r2SCAN run on Mg2SiTeSe3 [Cm] finished: electron effective mass = 0.76 electron masses
r2SCAN+D3(BJ) run on Al2SSe2 [Imm2] (remark: doubtful: two programs disagree under rev-vdW-DF2) finished: electron effective mass = 0.37 electron masses